{"compound": "the second transition state in the aqueous cleavage of the Mo-N bond of MoO2(OH)-NHMoO2OH (a cluster model of the oxidised surface of a nitride of Mo) by HF", "system": "3 further explicit waters, etchant at 1 mol/L, a path on which the metal first binds the new group; at this point: Mo-N breaks", "method": "ωB97M-V/SMD//B3LYP-D4", "Wiberg bond index (WBI) for the Mo-N bond to the departing group": 0.07, "central Mo atomic charge (IAO) [e]": 1.92, "IAO atomic charge on the departing N atom [e]": -0.91}